Calculated properties

1. orthorhombic Cd2Al (space group Cmmm, No. 65): LDA (VWN) DOS within ~0.2 eV of E_F 0.341 states/eV per atom
2. trigonal Zr4In2BO (space group P-3m1, No. 164): r2SCAN DOS within ~0.2 eV of E_F 0.513 states/eV per atom
3. tetragonal Mg2YSi2 (space group P4/mmm, No. 123), +1.6% biaxial strain in the (001) plane, other dimensions held: HSEsol DOS within ~0.2 eV of E_F 0.260 states/eV per atom, energy relative to the unstrained structure 5.736 meV/atom, avg. in-plane stress (+ = tension) 2.837 GPa
4. cubic ScZrMn4 (space group F-43m, No. 216): PBEsol DOS within ~0.2 eV of E_F 1.231 states/eV per atom, spin polarisation in the vicinity of the Fermi level 41.92 %, G_Hill 30.62 GPa, Young's modulus E in the Hill approximation 87.26 GPa, elastic constant C11 241.7 GPa, elastic constant C12 169.6 GPa
5. NiCu (space group P-6m2): AM05 DOS within ~0.2 eV of E_F 0.880 states/eV per atom, ⟨v_F⟩ 3.321 10⁵ m/s
6. tetragonal Li2Cu (space group P4/mmm, No. 123): PBEsol DOS within ~0.2 eV of E_F 0.356 states/eV per atom, direction-averaged ω_p 6.867 eV, ħω_p,ab 7.496 eV, ħω_p,c 5.396 eV, product of resistivity and electron mean free path, averaged over directions 9.094 10⁻¹⁶ Ω m², product of resistivity and electron mean free path in the ab plane 7.871 10⁻¹⁶ Ω m²
7. Ga2AlAsBi2 (space group P3m1), on the lattice of Ga2AlAsSb2: PBEsol DOS within ~0.2 eV of E_F 0.088 states/eV per atom
8. orthorhombic HfTaW2C4 (space group Cmmm, No. 65): r2SCAN+SOC DOS within ~0.2 eV of E_F 0.345 states/eV per atom
9. trigonal Sn2GeSi5 (space group P3m1, No. 156), +0.8% biaxial strain in the (0001) plane: r2SCAN DOS within ~0.2 eV of E_F 0.046 states/eV per atom, energy relative to the unstrained structure 1.615 meV/atom, avg. in-plane stress (+ = tension) 1.366 GPa
10. La2AgCu3 (space group Pmm2): WC DOS within ~0.2 eV of E_F 0.644 states/eV per atom
11. orthorhombic PtRh2Zn (space group Cmmm, No. 65): HSE12 DOS within ~0.2 eV of E_F 0.484 states/eV per atom, ⟨v_F⟩ 7.207 10⁵ m/s
12. hexagonal Zr6PtSb2 (space group P-62m, No. 189), +3.6% biaxial strain in the (11-20) plane, other dimensions held: PBEsol DOS within ~0.2 eV of E_F 0.766 states/eV per atom, energy relative to the unstrained structure 45.19 meV/atom, avg. in-plane stress (+ = tension) 8.696 GPa
13. BaAuSn (space group Imm2): r2SCAN+SOC DOS within ~0.2 eV of E_F 0.317 states/eV per atom
14. tetragonal IrIn6 (space group P4/mmm, No. 123), at 4 GPa: r2SCAN (remark: doubtful) DOS within ~0.2 eV of E_F 0.441 states/eV per atom
15. tetragonal AuPt3 (space group I4/mmm, No. 139): BEEF-vdW DOS within ~0.2 eV of E_F 1.486 states/eV per atom, ⟨v_F⟩ 2.832 10⁵ m/s
16. tetragonal Y3Ir2Pd (space group P4/mmm, No. 123): r2SCAN+D3(BJ)-ATM (remark: doubtful) DOS within ~0.2 eV of E_F 0.448 states/eV per atom
17. trigonal PtTe2 (space group P-3m1, No. 164), +1% uniaxial strain along [11-20], other dimensions held: optB86b-vdW DOS within ~0.2 eV of E_F 0.428 states/eV per atom, ⟨v_F⟩ 5.614 10⁵ m/s, energy relative to the unstrained structure 1.116 meV/atom, stress along the uniaxial loading direction (positive for tension) 1.505 GPa
18. tetragonal Ag5InSb (space group P4/mmm, No. 123): BEEF-vdW DOS within ~0.2 eV of E_F 0.343 states/eV per atom
19. tetragonal HfWSn (space group I4/mmm, No. 139): r2SCAN+SOC DOS within ~0.2 eV of E_F 0.339 states/eV per atom
20. Pd2AuAgSn (space group P3m1), on the lattice of Pd2AuInSn: HSE06 DOS within ~0.2 eV of E_F 0.352 states/eV per atom
21. purple plague (AuAl2) (space group Fm-3m): optB86b-vdW DOS within ~0.2 eV of E_F 0.307 states/eV per atom, ⟨v_F⟩ 10.89 10⁵ m/s
22. orthorhombic TiGaSi (space group Cmcm, No. 63): rVV10 DOS within ~0.2 eV of E_F 0.528 states/eV per atom
23. SrYAu2Zn2 (space group P-3m1): WC DOS within ~0.2 eV of E_F 0.650 states/eV per atom
24. hexagonal MoNb4N5 (space group P-6m2, No. 187): mBEEF DOS within ~0.2 eV of E_F 0.203 states/eV per atom
25. NiNbP2 (space group P63/mmc): HISS DOS within ~0.2 eV of E_F 0.275 states/eV per atom
26. orthorhombic Pt5Cd (space group Cmmm, No. 65): LDA DOS within ~0.2 eV of E_F 0.969 states/eV per atom
27. orthorhombic Ti2TaSn (space group Ama2, No. 40): PBEsol DOS within ~0.2 eV of E_F 1.486 states/eV per atom, G_Hill 37.19 GPa, Young's modulus E in the Hill approximation 102.6 GPa, VRH Poisson's ratio 0.380, polycrystalline longitudinal sound velocity 4.538 km s⁻¹, transverse elastic wave velocity in the polycrystal 1.999 km s⁻¹
28. Hf3Ti2In (space group Cmmm), at 1.5 GPa: BLYP DOS within ~0.2 eV of E_F 1.264 states/eV per atom
29. tetragonal TiNiSi4 (space group P4/mmm, No. 123), +1.6% biaxial strain in the (100) plane, other dimensions held: PBEsol DOS within ~0.2 eV of E_F 0.369 states/eV per atom, direction-averaged ω_p 4.045 eV, product of resistivity and electron mean free path, averaged over directions 15.87 10⁻¹⁶ Ω m², energy relative to the unstrained structure 7.960 meV/atom, avg. in-plane stress (+ = tension) 5.350 GPa
30. tetragonal WZnAl2 (space group I4/mmm, No. 139): HSE06 DOS within ~0.2 eV of E_F 0.052 states/eV per atom, G_Hill 121.4 GPa, Young's modulus E in the Hill approximation 291.6 GPa, elastic constant C11 280.2 GPa, elastic constant C12 140.6 GPa, elastic constant C13 65.41 GPa
31. orthorhombic In4N2AsSb (space group Pmm2, No. 25): PBEsol DOS within ~0.2 eV of E_F 0.242 states/eV per atom, G_Hill 20.54 GPa, Young's modulus E in the Hill approximation 56.51 GPa, VRH Poisson's ratio 0.376, estimated Vickers hardness (empirical correlation) 3.101 GPa, polycrystalline longitudinal sound velocity 4.026 km s⁻¹
32. SiSn (space group P3m1), +2.4% biaxial strain in the (10-10) plane: OFR2 DOS within ~0.2 eV of E_F 0.172 states/eV per atom